Calculations on an O atom (bonded to 1 In, 1 Ga and 2 Zn; 3.01 Å from the defect) at interstitial H (charge -1; as H on metal; nearest metals Zn at 1.7 Å, Zn at 1.9 Å, Zn at 2.1 Å, Ga at 2.7 Å and Zn at 2.7 Å) in low-density a-InGaZnO$_4$ model with ρ = 5.53 g·cm⁻³ with r²SCAN (remark: not checked against measurements; a learned potential made the glass; usually not the lowest form at this charge; without the cell's charged background, about 0.2 eV higher per unit of positive charge; with the core hole its sign may differ) yield an initial-state O 1s binding-energy shift (relative to its element's mean in the defect-free film) of -0.64 eV and an initial-state O 1s binding-energy shift (relative to the same atom without the defect) of -0.20 eV.